First-principles data

## Sr₂CuP₂O₈ [C2/m, monoclinic]
r²SCAN results
shear modulus of elasticity: 31 GPa
modulus of elasticity: 82 GPa

## Sc₁₁Cu₁₂LaSr₁₂Se₃₆ [C2/m, monoclinic]
r²SCAN results
net magnetic moment μ: 0.00 μB per atom

## SnTiO₄ [Cmmm, orthorhombic]
r²SCAN results
depth of the hole polaron level: 1.47 eV
STH binding energy: 0.316 eV

## TiZn₇Cd₂₄O₃₂ [Cm, monoclinic]
r²SCAN results
shear modulus of elasticity: 21 GPa
modulus of elasticity: 58 GPa

## In₂C₃N₆ [R-3c, rhombohedral], gap: G0W0
G0W0@r²SCAN results
theoretical minimum direct G0W0 band gap without excitonic effects: 4.26 eV

## Y₂SbS [Pnma, orthorhombic]
r²SCAN results
net magnetic moment μ: 0.00 μB per atom

## Pa₁₅PbN₁₆ [Im-3m, cubic]
GGA-PBEsol results
E_form: -1.58 eV/atom

## Sr4CaO5 [I4/m], (001) surface
r²SCAN results
ionization potential: 3.80 eV